| Formula | Space group | Method | Result |
|---|---|---|---|
| Pd₆La₂P₃ | P-62m, hexagonal | DFT (r2SCAN) | 5d-projected electron count per La site in the occupied bands 2.1; lanthanum 5d band centre (filled states only, Fermi level at zero) -3.17 eV; 4f-projected electron count per La site in the occupied bands 0.2; lanthanum 4f band centre (filled states only, Fermi level at zero) -2.50 eV; 4d-projected electron count per Pd site in the occupied bands 9.2; palladium 4d band centre (filled states only, Fermi level at zero) -3.47 eV |
| Pd₂Ni₂Ti₂ZrAs₄ | Pm, monoclinic | DFT (r2SCAN) | 4d-projected electron count per Zr site in the occupied bands 3.1; zirconium 4d band centre (filled states only, Fermi level at zero) -3.06 eV; 3d-projected electron count per Ti site in the occupied bands 2.9; titanium 3d band centre (filled states only, Fermi level at zero) -2.24 eV; 3d-projected electron count per Ni site in the occupied bands 8.9; nickel 3d band centre (filled states only, Fermi level at zero) -2.02 eV |
| InHgKCl₆ | P-31c, trigonal | r²SCAN+rVV10 | 3p-projected electron count per K site in the occupied bands 6.0; K 3p-band center vs. VBM (occupied states) -11.23 eV; 5d-projected electron count per Hg site in the occupied bands 10; Hg 5d-band center vs. VBM (occupied states) -4.90 eV; 5s-projected electron count per In site in the occupied bands 0.8; In 5s-band center vs. VBM (occupied states) -6.20 eV |
| AuTi₃CN | P-3m1, trigonal | DFT (r2SCAN) | 3d-projected electron count per Ti site in the occupied bands 2.7; titanium 3d band centre (filled states only, Fermi level at zero) -2.92 eV; 5d-projected electron count per Au site in the occupied bands 9.6; gold 5d band centre (filled states only, Fermi level at zero) -4.85 eV; 2p-projected electron count per C site in the occupied bands 3.4; carbon 2p band centre (filled states only, Fermi level at zero) -3.42 eV |
| La4Co2Rh | I-42d | DFT (r2SCAN) | 4d-projected electron count per Rh site in the occupied bands 8.4; rhodium 4d band centre (filled states only, Fermi level at zero) -2.36 eV |
| V4Cr3 | Cm | DFT (r2SCAN) | 3d-projected electron count per V site in the occupied bands 3.9; vanadium 3d band centre (filled states only, Fermi level at zero) -1.50 eV; 3d-projected electron count per Cr site in the occupied bands 5.2; chromium 3d band centre (filled states only, Fermi level at zero) -1.74 eV |
| Pt₆La₅Ca | Immm, orthorhombic | DFT (r2SCAN) | 5d-projected electron count per La site in the occupied bands 2.2; lanthanum 5d band centre (filled states only, Fermi level at zero) -3.07 eV; 4f-projected electron count per La site in the occupied bands 0.2; lanthanum 4f band centre (filled states only, Fermi level at zero) -2.67 eV; 5d-projected electron count per Pt site in the occupied bands 9.0; platinum 5d band centre (filled states only, Fermi level at zero) -3.28 eV |
| In₆MgCl₈ | R-3, rhombohedral | r²SCAN+rVV10 | 5s-projected electron count per In site in the occupied bands 1.8; In 5s-band center vs. VBM (occupied states) -2.25 eV; 5p-projected electron count per In site in the occupied bands 0.9; 3p-projected electron count per Cl site in the occupied bands 5.5; Cl 3p-band center vs. VBM (occupied states) -2.92 eV |
| C₁₃H₁₀FNO₄S | Pc, monoclinic | r²SCAN+rVV10 | 2p-projected electron count per C site in the occupied bands 2.9; C 2p-band center vs. VBM (occupied states) -4.25 eV; 1s-projected electron count per H site in the occupied bands 0.7; H 1s-band center vs. VBM (occupied states) -5.23 eV; 2p-projected electron count per O site in the occupied bands 4.6; O 2p-band center vs. VBM (occupied states) -2.73 eV |
| CrZn2Al8 | C2/m | DFT (r2SCAN) | 3d-projected electron count per Cr site in the occupied bands 5.2; chromium 3d band centre (filled states only, Fermi level at zero) -2.11 eV; 3d-projected electron count per Zn site in the occupied bands 9.9; zinc 3d band centre (filled states only, Fermi level at zero) -7.95 eV; 3p-projected electron count per Al site in the occupied bands 2.3; aluminum 3p band centre (filled states only, Fermi level at zero) -4.39 eV |
| Al₂NiFe | Fm-3m, cubic | DFT (r2SCAN) | 3d-projected electron count per Fe site in the occupied bands 7.1; iron 3d band centre (filled states only, Fermi level at zero) -1.63 eV; 3d-projected electron count per Ni site in the occupied bands 8.9; nickel 3d band centre (filled states only, Fermi level at zero) -2.40 eV; 3p-projected electron count per Al site in the occupied bands 2.4; aluminum 3p band centre (filled states only, Fermi level at zero) -4.22 eV |
| TmNa₃I₆ | C2, monoclinic | r²SCAN+rVV10 | 5d-projected electron count per Tm site in the occupied bands 1.8; 5p-projected electron count per I site in the occupied bands 5.5; I 5p-band center vs. VBM (occupied states) -1.17 eV |
| Ga₅ZnRh₆ | Cmmm, orthorhombic | DFT (r2SCAN) | 4d-projected electron count per Rh site in the occupied bands 8.5; rhodium 4d band centre (filled states only, Fermi level at zero) -3.06 eV; 3d-projected electron count per Zn site in the occupied bands 10; zinc 3d band centre (filled states only, Fermi level at zero) -7.61 eV; 4s-projected electron count per Ga site in the occupied bands 1.0; gallium 4s band centre (filled states only, Fermi level at zero) -8.16 eV |
| Hf2InAl | P4/mmm | DFT (r2SCAN) | 3p-projected electron count per Al site in the occupied bands 2.2; aluminum 3p band centre (filled states only, Fermi level at zero) -2.98 eV |
| Al₄GaZn₃Ca₂ | P-4m2, tetragonal | DFT (r2SCAN) | 3p-projected electron count per Al site in the occupied bands 2.9; aluminum 3p band centre (filled states only, Fermi level at zero) -2.79 eV |
| Ru₁₉Gd₅P₁₂ | P-62m, hexagonal | DFT (r2SCAN) | 5d-projected electron count per Gd site in the occupied bands 2.2; gadolinium 5d band centre (filled states only, Fermi level at zero) -2.88 eV; 4f-projected electron count per Gd site in the occupied bands 7.1; gadolinium 4f band centre (filled states only, Fermi level at zero) -4.74 eV; 4d-projected electron count per Ru site in the occupied bands 7.4; ruthenium 4d band centre (filled states only, Fermi level at zero) -2.62 eV |